DFT results

- clean (110) surface of InAs, surface In atom (bonded to 3 As, and to Cl of the adsorbate; 0.3 Å below the adsorbate-free surface's top heavy atom) beside the adsorbed product of the step TiCl4 → TiCl3* + Cl*, 0.64 nm⁻² coverage: r²SCAN ΔSCF on r²SCAN+rVV10 geometries (remark: its lab check passed, but had no case like this; the product may have lower forms) core-level In 3d5/2 binding-energy shift (relative to the substrate's own line) 0.10 eV, initial-state part of the In 3d5/2 shift (relative to the substrate's own line) -0.17 eV, final-state (screening) part of the In 3d5/2 shift (relative to the substrate's own line) 0.27 eV
- α-cristobalite SiO2(101) with 4.9 single silanols per nm², In atom (in CH2In; bonded to C, and to 2 O of the surface) of the adsorbed product of the step O-InMe2* → O-In(CH2)* + CH4 (earlier: InMe3 binds at O-H and loses Me as CH4), coverage 0.61 per nm²: r²SCAN ΔSCF on r²SCAN+rVV10 geometries (remark: not checked against measurements; the product may have lower forms) core-level In 3d5/2 binding-energy shift (relative to In bonded to 3 C in gaseous InMe3) 0.44 eV, initial-state part of the In 3d5/2 shift (relative to In bonded to 3 C in gaseous InMe3) 1.12 eV, final-state (screening) part of the In 3d5/2 shift (relative to In bonded to 3 C in gaseous InMe3) -0.68 eV
- bare bixbyite In2O3(111), surface In atom (bonded to 5 O, and to N of the adsorbate; 1.0 Å below the adsorbate-free surface's top heavy atom; one of 2 alike) beside intact adsorbed HfCp(NMe2)3, coverage 0.56 per nm²: HSE06 ΔSCF on r²SCAN+rVV10 geometries (remark: its lab check passed, but had no case like this; at best metastable, as a reacted form is lower) core-level In 3d5/2 binding-energy shift (relative to the substrate's own line) 0.10 eV
- clean (110) surface of InP, surface In atom (bonded to 3 P, and to O of the adsorbate; 2.6 Å below the adsorbate-free surface's top heavy atom) beside reacted RuO4 (split into O3Ru (on In and P) and O (on In and P)), 0.68 nm⁻² coverage: r²SCAN ΔSCF on r²SCAN+rVV10 geometries (remark: its lab check passed, but had no case like this; other products may be lower) core-level In 3d5/2 binding-energy shift (relative to the substrate's own line) 0.25 eV, initial-state part of the In 3d5/2 shift (relative to the substrate's own line) 0.07 eV, final-state (screening) part of the In 3d5/2 shift (relative to the substrate's own line) 0.18 eV
- fluorinated wurtzite-phase ZnO(10-10) carrying 11.9 F/nm², In atom (in C2H6In; bonded to 2 C, and to O and F of the surface) of reacted InMe3 (split into C2H6In (on F and O) and CH3 (on Zn)), 0.75 nm⁻² coverage: PBEsol ΔSCF on r²SCAN+rVV10 geometries (remark: not checked against measurements; the surface is metastable, as it has a lower form; other products may be lower) core-level In 3d5/2 binding-energy shift (relative to In bonded to 3 C in gaseous InMe3) 0.62 eV